Simulation summary

Compound	Case	Method	Remark	Change in adsorption energy relative to the clean surface (positive = weaker binding) [eV]
CH3CH2OH adsorbed on Ir(111) precovered with 2.9 CH2CHCH2 per nm²	1.03 nm² cell	RPBE//rev-vdW-DF2	the same calculation in rev-vdW-DF2 missed its lab check on clean surfaces; it binds differently on the clean surface	0.33
Rh(MeCp)(chd) adsorbed on Rh(211) precovered with 7.3 CO per nm²	1.78 nm² cell, chd: 1,3-cyclohexadiene	RPBE//rev-vdW-DF2	the same calculation in rev-vdW-DF2 missed its lab check on clean surfaces; an adsorbate's ring lies on the surface, and has nearly left its metal	1.21
Ru(tmm)(CO)3 adsorbed on Ru(0001) precovered with 7.5 CO per nm²	1.59 nm² cell, tmm: trimethylenemethane	optB88-vdW//rev-vdW-DF2	the same calculation in rev-vdW-DF2 missed its lab check on clean surfaces; an adsorbed state may be short-lived	0.89
MoO2F2 adsorbed on Mo(110) precovered with 10.7 O per nm²	1.12 nm² cell	r²SCAN+rVV10//rev-vdW-DF2	the same calculation in rev-vdW-DF2 missed its lab check on clean surfaces; the layer rearranges into a higher form than its reference, and a lower one may exist; it may split as it lands; the layer has a lower arrangement that the search missed	1.59